Simulation summary

monoclinic V(BF4)2 (C2/m, #12) | r2SCAN+U+rVV10 | modulus of rigidity: 11 GPa | Young's modulus: 29 GPa